DFT results

1. Al3Au2Y3 (No. 189): DFT (r2SCAN) calculated band gap with spin-orbit coupling 0.00 eV
2. ScMgIrSn (F-43m): DFT (r2SCAN) elastic constant (C11) 143 GPa, elastic constant (C12) 121 GPa, elastic constant (C44) 92.4 GPa
3. Rh3PtGa2 (P2/m): DFT (r2SCAN) formation energy -0.50 eV per atom
4. Zr4InSiC2 (P-6m2): DFT (r2SCAN) mean Bader charge (Zr) 1.64 e, mean Bader charge (In) -0.96 e, mean Bader charge (Si) -1.21 e, mean Bader charge (C) -2.19 e
5. Mn3AlTe6 (Pm): hybrid DFT (HSE06) calculated band gap 0.00 eV
6. Ta2K2O3F6 (No. 62): hybrid DFT (HSE06) calculated least direct gap 5.62 eV, calculated band gap with spin-orbit coupling 5.51 eV, calculated least direct gap with spin-orbit coupling 5.51 eV
7. vacancy-ordered double perovskite Cs2HfBr6 (Fm-3m): r2SCAN+rVV10 electron effective mass 1.80 electron masses
8. USr2Cs3Te6 (No. 12): r2SCAN+rVV10 hole mass (along b) 3.1 m_e, hole mass (at 7° from the normal to the bc plane) 3.3 m_e, hole mass (at 7° from c) 5.7 m_e
9. Co4HfAs2 (No. 136): DFT (r2SCAN) mean Bader charge (Hf) 1.74 e, mean Bader charge (Co) 0.03 e, mean Bader charge (As) -0.92 e
10. CdLaAsO (No. 129): r2SCAN shifted to the HSE06 gap refractive index at 589 nm (across c) 3.68, refractive index at 589 nm (along c) 3.43
11. AgCoSe2O8 (No. 12): r2SCAN+U calculated band gap 0.36 eV
12. Mg2GeSe4 (I-42m): r2SCAN+rVV10 shifted to the HSE06 gap refractive index at long wavelengths 2.32, electronic permittivity 5.37, refractive index at 589 nm 2.44, birefringence at long wavelengths 0.088, birefringence at 589 nm 0.093, Abbe number 14